1. shorted PbZr₀.₅Ti₀.₅O₃-based FeCAP (P4mm phase, (001) orientation) with Cr(001) electrodes, 16 cation planes thick, ending in (Zr,Ti)O2 below and PbO above, ordered alloy, bcc Cr strained to fit the film, abrupt single-domain model, at the top electrode: PBEsol on r2SCAN+rVV10 geometries (remark: the same calculation in r2SCAN+rVV10 missed its lab check; sensitive to spin; a band edge may be pinned at the Fermi level; carriers spilled into the film in r2SCAN+rVV10, so barriers and fields reflect a pinned band edge, not the interface; electrons in the film probably pin an interface's barrier; includes any change in the interface's bonding) electron barrier change ΔΦn upon polarization switching (away from the electrode minus toward it) -0.08 eV